{"compound": "tetragonal Ag5FCl4", "space_group": "I4/mmm", "system": "+2% equibiaxial strain in (100)", "method": "PBEsol", "average volume per atom [Å3/atom]": 20.6}
{"compound": "cubic Al3InP4", "space_group": "P-43m", "system": "+1% biaxial (001) strain at constant perpendicular cell length", "method": "GFN1-xTB (tight binding)", "minimum optical phonon frequency ω_min at the Γ point (imaginary modes negative) [cm-1]": 82.13}